First-principles data

With rVV10, we obtain for InBi₂SbSe₆ [Pm] (remark: doubtful: it includes the strain energy of another functional's geometry) an E_mix (ref. BiSbSe₃ and BiInSe₃, both P21/m) of 1.095 meV/atom.